[rev-vdW-DF2] gaseous Ti(C4H12AsClN2)(NMe2)Cl3 (C4H12AsClN2 has SMILES CN(C)[As](Cl)N(C)C), from the crystal with space group P21/c, 4 formula units per primitive cell: lowest harmonic wavenumber = 51 cm⁻¹